Simulation summary

compound & symmetry & system & functional & remark & isotropic hyperfine coupling constant of ¹⁷⁷Hf [MHz] & dipolar ¹⁷⁷Hf hyperfine coupling constant T (A∥ = a$_{iso}$ + 2T) [MHz] \\
\hline
monoclinic hafnia & P2$_{1}$/c & complex formed by the H interstitial and a F substitutional on O, charge -1, spin 1/2, on the O site with 3 Hf at a mean 2.08 Å, about C1 symmetry, nucleus: Hf with 7 O at 2.07 to 2.30 Å, 3.25 Å from the atom with the most spin & PBEsol on HSE06 geometries & hardly checked against measurements for such a metal; this charge is never the stable one; the orbital term is left out, and may be large; the isotropic part lacks core polarization & -2.24 & 5.37 \\